Calculated properties

| crystal | symmetry | system | theory | remark | gallium-69 contact hyperfine constant [MHz] | b(⁶⁹Ga) (axial hf term, A∥ = a + 2b) [MHz] |
|---|---|---|---|---|---|---|
| wurtzite gallium(III) nitride | #186 | rhenium atom occupying a gallium lattice site, charge +1, spin 1/2, about Cs symmetry, nucleus: Ga with 4 N at 1.93 to 1.98 Å, 3.25 Å from the atom with the most spin, mean of 2 alike | PBEsol on HSE06 geometries | the isotropic part lacks core polarization | -14.9 | -0.55 |